Calculated properties

* Ru (0001), bare, reaction Hf(NMe2)4 → Hf(NMe2)3* + NMe2* (Hf(NMe2)4 = tetrakis(dimethylamido)hafnium) at a full inhibitor layer of ethanol (bound by EtOH → C2H5O* + ½ H2; 5.7 per nm²), 1.57 nm² surface unit cell, gas-phase pressure of 10 Pa: transition-state theory on optB88-vdW//r2SCAN+rVV10 (remark: not checked against measurements; from a constrained structure, not a true saddle; the inhibitors move aside, over an unknown barrier; with estimated vibrations) log k (base 10, k in s⁻¹) for the surface reaction from the adsorbed state at 250 °C -17.9
* amorphous-phase TiO$_2$, one H2O molecule, at the transition state in the bottleneck of one simulation cell, within a ring of 5 Ti and 5 O, centered 1.4 Å from the nearest atom of the unperturbed glass, shortest contact H···O 1.41 Å: r2SCAN+rVV10 (remark: a learned potential made the glass; bonds of the glass change; for the intact gas, which may also react with the glass) harmonic vibrational frequency of the guest's 7th highest mode with the glass atoms frozen 510 cm⁻¹, harmonic vibrational frequency of the guest's 8th highest mode with the glass atoms frozen 340 cm⁻¹
* Zn(C$_2$H$_5$)F(ads) → Zn(C$_2$H$_5$)(ads) + F(ads) on the Rh(111) surface: RPBE//rev-vdW-DF2 forward activation barrier from the adsorbed reactant 0.14 eV, saddle-point energy with respect to the gaseous reactant -0.18 eV
* gas-phase dissociation BMe(NMe2)2 → BMe(NMe2) + NMe2: ωB97M-V//ωB97X-D3(BJ) (remark: not checked against measurements) bond dissociation energy at 0 K 4.71 eV
* transformation of Si(OH)$_3$(SiH$_2$CH$_3$) plus H$_2$O into SiH$_3$(CH$_3$) plus Si(OH)$_4$ under aqueous conditions, 1 molar in pure water, molecules treated as undissociated, explicit solvent omitted: DLPNO-CCSD(T)/CBS//B3LYP-D4 plus ωB97M-V/SMD solvation (remark: checked against only a few measurements) Δ$_r$G(25 °C) -129.7 kJ/mol
* dangling bond on oxygen bridging two aluminum atoms, with hydrogen introduced, near the interface of an amorphous Al$_2$O$_3$ film on a single layer of MoS$_2$, 2.1 Å into the a-Al$_2$O$_3$ from interface 2: r2SCAN+rVV10 (remark: one site in one model; shallow levels aren't counted; a lower structure may be missing) charge state of lowest formation energy for E$_F$ from E$_v$ to E$_c$ of monolayer MoS$_2$ 0.00 e
* the gas-phase dissociative electron attachment e⁻ + Nb(NH2)4 → Nb(NH2)3⁻ + NH2: PBE0-D3(BJ)//ωB97X-D3(BJ) (remark: not checked against measurements; a ground state's spin is unsure) thermochemical onset at 0 K 3.70 eV
* germanium–silver neutral-atom pair in isolation, lowest-energy state found, with respect to the isolated atoms: scalar-relativistic CCSD(T) (remark: not checked against measurements) interatomic potential at 1.4 Å 24.96 eV, interatomic potential at 1.5 Å 15.19 eV, interatomic potential at 1.6 Å 8.899 eV, interatomic potential at 1.8 Å 2.259 eV, interatomic potential at 2 Å -0.458 eV, interatomic potential at 2.2 Å -1.471 eV
* an adlayer of atomic C on Ni/Si-terminated NiSi(111), 1.16 nm² cell: rev-vdW-DF2 (remark: the surface itself rearranges) electron work function at a surface coverage of 6.9 nm⁻² 4.87 eV, average Bader charge per adsorbate at a coverage of 6.9 nm⁻² -2.17 e, electron work function at a surface coverage of 8.6 nm⁻² 4.79 eV, average Bader charge per adsorbate at a coverage of 8.6 nm⁻² -2.15 e, electron work function at a surface coverage of 9.5 nm⁻² 4.83 eV, average Bader charge per adsorbate at a coverage of 9.5 nm⁻² -2.14 e
* Cl⁻ formation from gaseous BCl$_2$(AsH$_3$) by electron-induced ion-pair dissociation, leaving BCl(AsH$_3$)⁺: r2SCAN-D4//ωB97X-D3(BJ) (remark: not checked against measurements) thermochemical onset at 0 K 7.66 eV
* the gas-phase reaction SiH3(NsBu2) + H2O → SiH2(NsBu2)(OH) + H2: transition-state theory on ωB97M-V//PBE0-D3(BJ) (remark: not checked against measurements; the barrier from the reactants' complex may be much higher) common logarithm of the pseudo-unimolecular rate constant in s⁻¹ at 200 °C with the co-reactant at 100 Pa -13.1, common logarithm of the pseudo-unimolecular rate constant in s⁻¹ at 300 °C with the co-reactant at 100 Pa -10.6, common logarithm of the pseudo-unimolecular rate constant in s⁻¹ at 400 °C with the co-reactant at 100 Pa -8.7
* underdense amorphous InGaZnO$_4$ of density 4.75 g/cm³, Zn atom (bonded to 4 O; to 3 O without the defect; 3.82 Å from the defect) at an O vacancy (charge 0; the missing O was bonded to 3 In; nearest metals In at 1.9 Å, In at 2.1 Å, In at 2.4 Å, Ga at 3.3 Å and Ga at 3.6 Å): HSE06 on r2SCAN geometries (remark: such values missed their lab check; a learned potential made the glass) electric quadrupole interaction constant C_Q(⁶⁷Zn) 37.5 MHz